The reaction [C4H10O3P]H* + HfCl4 → [C4H10O3P]HfCl3* + HCl at a full inhibitor layer of butylphosphonic acid (bound by BuPO3H2 → PC4H10O3* + ½ H2; 5.4 per nm²) on W(110) (clean surface) (surface cell area 1.48 nm², p = 10 Pa) was studied in transition-state theory on rev-vdW-DF2//r2SCAN+rVV10 (remark: not checked against measurements; from a constrained structure, not a true saddle; with estimated vibrations), where its decadic logarithm of the rate coefficient in s⁻¹ for reaction out of the adsorbed state at 250 °C equals -19.9.
Within transition-state theory on optB88-vdW//r2SCAN+rVV10, the reaction RuCp2 → Ru(C5H5)* + C5H5* (with further changes of bonds, opening one of the surface's Si-Si bonds; RuCp2 = bis(cyclopentadienyl)ruthenium) on H-capped silicon (100)-(2×1) surface, one H on each atom of the dimers (surface cell area 1.18 nm², p = 10 Pa) (remark: r2SCAN+rVV10 missed its lab check on sticking probabilities; a higher saddle may lie on the way; other bonds change too; the saddle covers only part of the step; with estimated vibrations) is found to have a decadic logarithm of the rate coefficient in s⁻¹ for reaction out of the adsorbed state at 250 °C of -10.1.
The reaction Hf(NMe2)4 → Hf(NMe2)3* + NMe2* (Hf(NMe2)4 = tetrakis(dimethylamido)hafnium) at a full inhibitor layer of 1,3-dimethylimidazol-2-ylidene (bound by IMe → C5H7N2* + ½ H2; 3.4 per nm²), less one molecule per cell, on Cu(111) (clean surface) (surface cell area 1.48 nm², p = 10 Pa) was studied in transition-state theory on rev-vdW-DF2//r2SCAN+rVV10 (remark: not checked against measurements; the inhibitors move aside, over an unknown barrier; with estimated vibrations), where its decadic logarithm of the rate coefficient in s⁻¹ for reaction out of the adsorbed state at 250 °C equals -16.4.
The reaction Hf(OtBu)4 → Hf(OtBu)3* + OtBu* (Hf(OtBu)4 = tetrakis(tert-butoxo)hafnium) at a full inhibitor layer of butylphosphonic acid (bound by BuPO3H2 → PC4H10O3* + ½ H2; 5.7 per nm²), less one molecule per cell, on bare Ru(0001) (1.57 nm² cell, gas at 10 Pa) was studied in transition-state theory on rev-vdW-DF2//r2SCAN+rVV10 (remark: not checked against measurements; a surface atom is drawn up, over an unknown barrier; from a constrained structure, not a true saddle; the reference layer relaxed to a lower form; with estimated vibrations), where its decadic logarithm of the rate coefficient in s⁻¹ for reaction out of the adsorbed state at 250 °C equals -66.5.
Within transition-state theory on ωB97M-V//r2SCAN+rVV10, the reaction Mo(MeCp)(CO)2(NO) → Mo(MeCp)(CO)(NO)* + CO (Mo(MeCp)(CO)2(NO) = dicarbonyl(methylcyclopentadienyl)(nitrosyl)molybdenum) at a full inhibitor layer of acetylacetone (enol) (bound by Hacac + NH2* → C5H7O2* + NH3; 3.4 per nm²), less one molecule per cell, on amorphous Si3N4 with 4.3 NH2 and 4.3 NH per nm² (1.16 nm² cell, gas at 10 Pa) (remark: not checked against measurements; an unconfirmed saddle; its edge-sharing tetrahedra may be unusually reactive; one patch of a glass that a learned potential made; the slab has a lower form; with estimated vibrations) is found to have a decadic logarithm of the rate coefficient in s⁻¹ for reaction out of the adsorbed state at 250 °C of -8.8.
Within transition-state theory on rev-vdW-DF2//r2SCAN+rVV10, the reaction Mo(C6H6)2 → Mo(C6H6)* + C6H6 on amorphous SiO2 with 4.1 OH per nm² (1.45 nm² cell, gas at 10 Pa) (remark: this method missed its lab check on sticking probabilities; a lower path may exist; one patch of a glass that a learned potential made; the products lie above the transition state; the slab has a lower form; with estimated vibrations) is found to have a decadic logarithm of the rate coefficient in s⁻¹ for reaction out of the adsorbed state at 250 °C of -2.8.
Within transition-state theory on rev-vdW-DF2//r2SCAN+rVV10, the reaction O-H* + HfCp(NMe2)3 → O-Hf(C5H5)(NMe2)2* + HNMe2 (HfCp(NMe2)3 = (cyclopentadienyl)tris(dimethylamido)hafnium) on a-HfO2 with an OH site density of 6.7 sites/nm² (surface cell area 1.19 nm², p = 10 Pa) (remark: this method missed its lab check on sticking probabilities; a lower path may exist; includes a rearrangement of the surface; one patch of a glass that a learned potential made) is found to have a decadic logarithm of the rate coefficient in s⁻¹ for reaction out of the adsorbed state at 250 °C of 12.9.
Within transition-state theory on rev-vdW-DF2//r2SCAN+rVV10, the reaction benzotriazole → C6H4N3* + H* (by N-H scission, with the H going to the surface's N) on clean TiN (100) facet (surface cell area 1.16 nm², p = 10 Pa) (remark: this method missed its lab check on sticking probabilities; with estimated vibrations) is found to have a decadic logarithm of the rate coefficient in s⁻¹ for reaction out of the adsorbed state at 250 °C of 9.5.
Within transition-state theory on HSE06-D3(BJ)//r2SCAN+rVV10, the reaction O-[C3H9Si]* + MoOF4 → O-MoOF3* + [C3H9Si]F at a full inhibitor layer of (dimethylamino)trimethylsilane (bound by SiMe3(NMe2) + H* → SiC3H9* + C2H7N; 2.7 per nm²), less one molecule per cell, on a-Al2O3 with an OH site density of 7.2 sites/nm² (surface cell area 1.11 nm², p = 10 Pa) (remark: not checked against measurements; an unconfirmed saddle; one patch of a glass that a learned potential made; the slab has a lower form; with estimated vibrations) is found to have a decadic logarithm of the rate coefficient in s⁻¹ for reaction out of the adsorbed state at 400 °C of 3.3.
Within transition-state theory on HSE06-D3(BJ)//r2SCAN+rVV10, the reaction O-H* + Hf(NMe2)4 → O-Hf(NMe2)3* + HNMe2 (Hf(NMe2)4 = tetrakis(dimethylamido)hafnium) at a full inhibitor layer of butylphosphonic acid (bound by BuPO3H2 + OH* → PC4H10O3* + H2O; 4.5 per nm²), less one molecule per cell, on hydroxylated m-ZrO2(-111) with 4.5 bridging OH/nm² (surface cell area 1.33 nm², p = 10 Pa) (remark: not checked against measurements; a higher saddle may lie on the way; an unconfirmed saddle; the reference layer relaxed to a lower form; with estimated vibrations) is found to have a decadic logarithm of the rate coefficient in s⁻¹ for reaction out of the adsorbed state at 250 °C of -9.3.
The reaction HfI4 → HfI3* + I* on a-TiO2 with an OH site density of 4.1 sites/nm² (surface cell area 1.46 nm², p = 10 Pa) was studied in transition-state theory on ωB97M-V//r2SCAN+rVV10 (remark: r2SCAN+rVV10 missed its lab check on sticking probabilities; one patch of a glass that a learned potential made; with estimated vibrations), where its decadic logarithm of the rate coefficient in s⁻¹ for reaction out of the adsorbed state at 250 °C equals 3.5.
The reaction MoCl5 → MoCl4* + Cl* at a full inhibitor layer of methanethiol (bound by MeSH → CH3S* + ½ H2; 7.8 per nm²) on Mo(110) (clean surface) (surface cell area 1.54 nm², p = 10 Pa) was studied in transition-state theory on rev-vdW-DF2//r2SCAN+rVV10 (remark: not checked against measurements; an unconfirmed saddle; each molecule is taken to wait as the bound ion; the adsorbed precursor is ionized, so this holds only at about one per cell; with estimated vibrations), where its decadic logarithm of the rate coefficient in s⁻¹ for reaction out of the adsorbed state at 400 °C equals 1.2.
The reaction Hf(NMe2)4 → C8H23HfN4* + H* (by C-H scission; Hf(NMe2)4 = tetrakis(dimethylamido)hafnium) at a full inhibitor layer of butanethiol (bound by BuSH → C4H9S* + ½ H2; 6.1 per nm²) on bare Co(0001) (1.47 nm² cell, gas at 10 Pa) was studied in transition-state theory on rev-vdW-DF2//r2SCAN+rVV10 (remark: not checked against measurements; a surface atom is drawn up, over an unknown barrier; from a constrained structure, not a true saddle; with estimated vibrations), where its decadic logarithm of the rate coefficient in s⁻¹ for reaction out of the adsorbed state at 250 °C equals -42.3.